At the DFT (LDA) level, Te_I in a sheet of RhClI₂ (1-in-16 replacement) (remark: doubtful) shows an E_vac − E_CBM of 5.17 eV.
According to SG4, a (10-10) surface slab of Y₃RhGa₃Sn₂ (around 12 Å in thickness, indices relative to the ordered structure's axes) has an electronic DOS in a window of about ±0.2 eV centered on the Fermi energy of 0.507 states/eV per atom.
According to MACE-MPA-0 (machine-learned potential), neutral V_K in ordered Cs₀.₅K₀.₅NaTe (P4mm) (vs. pure elements, 24 atoms/cell) has an E_f of 1.66 eV.
According to r2SCAN+D3(BJ), Cl_Se (next to 1 Ti and 2 Zr) in ordered Zr₀.₅Ti₀.₅Se₂ (P2/m) (1-in-16 replacement) has a cell length a of 6.116 angstrom, a cell length b of 3.655 angstrom, a lattice constant c of 6.344 angstrom, a mean dopant-site bond length (CN = 3) of 2.677 angstrom and a volume change per atom of -0.175 %.
According to MS1, the (10-10) face of Na₃Sr₃Sb₂Bi (P-62m) (d_slab = 14.2 Å) has an E_vac − E_CBM of 2.12 eV.
According to DFT-PBEsol, In₂Ga₄As₃Sb₃ (P31m) has a formation energy of -0.16 eV per atom.
At the DFT-r2SCAN level, neutral V_Cs (site 1 of 2) in Cs₂BaThS₄ (P2/m) (supercell size: 32 atoms) (remark: doubtful) shows a net spin magnetic moment per cell of 0.495 μ_B and a largest single-site spin moment (m_max) of 0.043 μ_B.
At the DFT-HSE06 level, Ni2AlGe3 (C2221) shows a mean atomic volume of 14.2 Å^3/atom.